When Pt at the Ag position (site 2 of 4) in trigonal Ag₇Cu₂ (P-3m1) (1 in 28) is calculated with DFT (r2SCAN), the ΔE_sub is -0.47 eV.

When monoclinic InAl₄As₃Sb₂ (C2) is calculated with PBEsol+D3(BJ), the calculated max. energy gap near EF is 1.109 eV and the calculated electronic gap between occupied and empty levels is 1.109 eV.

When a (100) slab of Ni₂Si (about 8 Å thick, with Pd for the outermost Ni) is calculated with HISS, the near-Fermi-level density of states (DOS, window half-width ≈ 0.2 eV) is 0.210 states/eV per atom.

When Pd at the Ir position in monoclinic Y₄RuIr (C2/c) (1 in 4) is calculated with DFT-PBEsol, the ΔE_sub is 0.21 eV.

When rhombohedral LaYO₃ (R-3) is calculated with r2SCANh, the volume per atom is 16.0 Å³ per atom.

When orthorhombic Bi₂SSe₂(001) surface (Pnma) (11.5 Å film) is calculated with hybrid DFT (HSE06), the calculated lowest direct bandgap is 2.024 eV.

We ran hybrid DFT (HSE06) on Al at the Pt position in cubic V₇Pt (Im-3m) (1 in 4) and found that its ΔE_sub is 1.44 eV.

When monoclinic Mg₄WTe₃O₁₆ (C2) is calculated with BEEF-vdW (remark: doubtful), the hole effective mass (harmonic mean over directions) is 7.466 m₀.

When MnAu4Ag (P4/mmm) is calculated with DFT-PBEsol (remark: not the ground state), the volume per atom is 16.6 Å³ per atom.

We ran DFT (r2SCAN) on rhombohedral BaRh₂Sb (R-3m) and found that its lattice parameter a is 4.521 Å, its cell parameter along the c axis is 16.77 Å, its theoretical density is 7.805 g/cm^3, its avg. NN distance rNN is 2.797 Å and its minimum interatomic distance is 2.648 Å.

We ran DFT-PBEsol on cubic Ta₃Mo₅ (Im-3m) and found that its compression modulus is 256 GPa.

We ran r2SCAN+D3(BJ) on a sheet of VSn3SSe7 (Pm) (1 layer) and found that its cleaving energy is 0.31 J/m2.

When orthorhombic Mg₈SeTe₇ (Pmm2) is calculated with DFT-PBEsol, the compression modulus is 37 GPa.

When rhombohedral MgHgO₂ (R-3m) is calculated with r2SCAN+rVV10, the calculated max. energy gap near EF is 2.411 eV and the calculated electronic gap between occupied and empty levels is 2.411 eV.

When Se substituting for Sb in Ga5AlP4Sb2 (Pmm2) (1 in 8) is calculated with r2SCAN+D3(BJ)-ATM, the calculated max. energy gap near EF is 0.718 eV and the calculated electronic gap between occupied and empty levels is 0.000 eV.

When orthorhombic Cu₂BiSbS₂F₄ (Amm2) is calculated with DFT (r2SCAN), the volume per atom is 17.2 Å³ per atom.

When Fe at the vanadium position in tetragonal Mg₂VRh₅B₂ (P4/mbm) (1 in 4) is calculated with r2SCAN+rVV10, the ΔE_sub is 0.26 eV.

We ran DFT (r2SCAN) on Pb at the Hf position in cubic Hf₃Zn₃N (Fd-3m) (1 in 12) and found that its lattice parameter a is 12.04 Å, its average bond length at the dopant site (2 nearest neighbors) is 2.664 Å and its lattice volume change on a per-atom basis is 2.448 %.

We ran DFT (LDA) on a two-dimensional structure of As₂Te₃ and found that its conduction band minimum below the vacuum level is 4.55 eV.

When Cd at the Al position (next to 2 Al, 3 Mg and 6 Zr) in hexagonal MgZrAl (P-62m) (1 in 9) is calculated with DFT-PBEsol, the near-Fermi-level density of states (DOS, window half-width ≈ 0.4 eV) is 0.594 states/eV per atom.

We ran DFT-PBEsol on B at the C position (3-fold site) in monoclinic Y₂Cr₂C₃ (C2/m) (1 in 12) and found that its ΔE_sub is 0.39 eV.

We ran r2SCAN+D3(BJ) on triclinic BiSe₂Cl₄ (P-1) and found that its calculated Eg is 1.20 eV.

We ran B3PW91 on tetragonal Al₄P₂BiAs (I-4) and found that its calculated Eg is 1.99 eV.

We ran DFT-PBEsol on a neutral Pd vacancy in PtPd2Cu9 (P4/mmm) (48-atom cell, from the pure elements) and found that its defect formation enthalpy ΔHf is 1.94 eV.